{"formula": "initially bare Si(100), with buckled dimers (p(2×2)), after adding 13.5 F per nm²", "case": "one impact of a neutral 50 eV Ar atom, incident along the normal, aimed at a point 0.1 Å from the middle of the widest gap between the top atoms, on a line that passes 1.44 Å from F 0.5 Å below the top and 0.89 Å from Si 3.5 Å below the top, slab at 0 K, at the moment of the greatest force on the projectile", "xc": "r2SCAN+rVV10 on r2SCAN geometries", "remark": "not checked against measurements; one trajectory, not a mean", "PE vs. resting slab + distant projectile [eV]": 23.85}
{"formula": "rearranged form of bare β-Si3N4(0001)", "case": "one impact of a neutral 50 eV Ar atom, incident at 75° from the normal, on a line that passes 0.98 Å from N at the top and 1.38 Å from Si 0.6 Å below the top, slab at 0 K, at the moment of the greatest force on the projectile", "xc": "HSE06 on r2SCAN geometries", "remark": "not checked against measurements; one trajectory, not a mean", "PE vs. resting slab + distant projectile [eV]": 8.75}
{"formula": "fluorinated monoclinic HfO2(-111), with 18.3 F per nm², after adding 3.1 HF per nm²", "case": "one impact of a neutral 25 eV Ar atom, incident along the normal, on a line that passes 1.60 Å from F 2.5 Å below the top and 0.76 Å from F 3.6 Å below the top, slab at 0 K, at the moment of the greatest force on the projectile", "xc": "RPBE on r2SCAN geometries", "remark": "not checked against measurements; one trajectory, not a mean", "PE vs. resting slab + distant projectile [eV]": 9.93}
{"formula": "a-SiO₂ with an areal Si-CH₃ density of 4.1 per nm²", "case": "one impact of a neutral 25 eV Xe atom, incident along the normal, on a line that passes 0.98 Å from H 1.2 Å above the top and 1.54 Å from H 1.4 Å above the top, slab at 0 K, at the moment of the greatest force on the projectile", "xc": "r²SCAN", "remark": "not checked against measurements; one trajectory, not a mean; a learned potential made the glass", "PE vs. resting slab + distant projectile [eV]": 6.43}
{"formula": "isolated h-BN monolayer", "case": "one impact of a neutral 25 eV Ar atom, incident along the normal, aimed at a point 0.1 Å from the highest B atom, on a line that passes 0.10 Å from B at the top and 1.38 Å from N at the top, slab at 0 K, at the moment of the greatest force on the projectile", "xc": "r²SCAN", "remark": "not checked against measurements; one trajectory, not a mean", "PE vs. resting slab + distant projectile [eV]": 13.38}
{"formula": "bare Mo(110)", "case": "one impact of a neutral 50 eV Ar atom, incident along the normal, on a line that passes 1.56 Å from Mo at the top and 1.68 Å from Mo at the top, slab at 0 K, at the moment of the greatest force on the projectile", "xc": "RPBE on r2SCAN geometries", "remark": "not checked against measurements; one trajectory, not a mean", "PE vs. resting slab + distant projectile [eV]": 30.25}